crystal  symmetry  case  functional  result
Mn7FeNi8  Fmmm  +0.5% uniaxial strain along [100]  PBE  density of states within about 0.4 eV of the Fermi level 0.823 states/eV per atom; spin polarisation near the Fermi level -50.43 %; largest spin moment on one atom 3.463 μB; energy relative to the unstrained cell 0.051 meV/atom; uniaxial stress, positive in tension 0.226 GPa
21R-SiC  -  -  revTPSS  density of states within about 0.4 eV of the Fermi level 0.180 states/eV per atom